DFT results

DFT (r2SCAN) run on Sr₆Ga₅N in R-3c, (10-11)-oriented surface, outermost layer Ga, subsurface Sr, SrGa (out of Sr₂Ga) and Sr finished: workfunction = 2.66 eV
hybrid DFT (HSE06) run on KErO₂ in R-3m, chlorine replacing oxygen (Cl_O) (remark: 4f levels left out) finished: charge-state transition level (+1/0) referenced to the VBM = 5.58 eV, charge-state transition level (+1/0) under the CBM = 0.06 eV
hybrid DFT (HSE06) run on rutile GeO2 in P42/mnm, Mn on Ge's site finished: charge-state transition level (0/−1) referenced to the VBM = 2.53 eV, charge-state transition level (0/−1) under the CBM = 1.21 eV
DFT (r2SCAN) run on ordered Cd₀.₂₅Zn₀.₇₅O in Pmn2₁, (010)-oriented surface, outermost layer CdZnO, subsurface O, from the bulk band edges finished: E_vac − E_VBM = 5.75 eV
hybrid DFT (HSE06) run on Y₃Au₃Sb₄ in I-43d, barium replacing gold (Ba_Au) (remark: further charges may be stable) finished: charge-state transition level (+1/0) referenced to the VBM = 0.97 eV, charge-state transition level (+1/0) under the CBM = 0.00 eV
DFT (r2SCAN) run on diamond cubic Si in Fd-3m, tellurium–carbon defect pair (Te_Si–Cᵢ) (remark: the host may rearrange around Te_Si–C_i(+1)) finished: binding energy of the complex (energy released on pairing) for Te_Si• + Cᵢ× ⇌ (Te_Si-Cᵢ)• = 1.12 eV
DFT (r2SCAN) run on CuIrO₄ in Cmmm, (100)-oriented surface, outermost layer O, subsurface CuIrO₂ finished: surface energy per unit area = 1.06 J m⁻²
DFT (r2SCAN) run on La3Sn in Pm-3m finished: nearest-neighbour La–La distance = 3.57 Å, La–Sn nearest-neighbor distance = 3.57 Å
DFT (r2SCAN) run on Sc₄SbS₃ in P6₃/mmc, (10-12)-oriented surface, outermost layer Sb, subsurface a half-occupied layer of Sc, ScS, a half-occupied layer of Sc, Sc and S finished: shift of the outer Sb atoms toward the vacuum, relative to the slab midplane = 0.24 Å
DFT (r2SCAN) run on La₂Mg₄RhIr in Amm2, (010)-oriented surface, outermost layer La₂Mg₄RhIr, subsurface La₂Mg₄RhIr finished: shift of the outer Ir atoms toward the vacuum, relative to the slab midplane = -0.32 Å, shift of the outer Mg atoms toward the vacuum, relative to the slab midplane = 0.04 Å, shift of the outer Rh atoms toward the vacuum, relative to the slab midplane = -0.16 Å, shift of the outer La atoms toward the vacuum, relative to the slab midplane = -0.05 Å
DFT (r2SCAN) run on MnRuAs in P-62m, (10-10)-oriented surface, outermost layer Mn, subsurface As finished: workfunction = 4.23 eV
DFT (r2SCAN) run on baddeleyite-type HfO₂, titanium–vacancy defect pair (Ti_Hf–v_O) finished: binding energy of the complex (energy released on pairing) for Ti_Hf× + v_O•• ⇌ (Ti_Hf-v_O)•• = 0.48 eV, binding energy of the complex (energy released on pairing) for Ti_Hf× + v_O• ⇌ (Ti_Hf-v_O)• = 0.78 eV, binding energy of the complex (energy released on pairing) for Ti_Hf′ + v_O• ⇌ (Ti_Hf-v_O)× = 0.73 eV, binding energy of the complex (energy released on pairing) for Ti_Hf′ + v_O× ⇌ (Ti_Hf-v_O)′ = 0.29 eV, binding energy of the complex (energy released on pairing) for Ti_Hf′′ + v_O× ⇌ (Ti_Hf-v_O)′′ = 0.36 eV
DFT (r2SCAN) run on ScAsS in Pnma, (001) surface, ending in Sc over S finished: shift of the outer Sc atoms toward the vacuum, relative to the slab midplane = -1.22 Å
DFT (r2SCAN) run on bcc Nb, Sc as a dilute alloying solute (remark: it replaces Nb) finished: heat of solution with respect to the pure elemental solute = 0.66 eV, solution energy at the solubility limit = 0.66 eV, misfit volume ΔV = 3.8 Å³ per solute atom, binding energy Eb of the most strongly bound adjacent solute–vacancy pair = 0.56 eV
r2SCAN+rVV10 with HSE06 band edges run on RbKS in Pnma, P on S's site, in the growth that favours it most finished: energy of defect formation with the Fermi level at the gap centre = 0.86 eV
DFT (r2SCAN) run on GaGeO₃ in P-31m, (0001)-oriented surface, outermost layer Ge, subsurface 3 O finished: scalar surface stress ½ Tr f (positive if tensile) = -0.6 N/m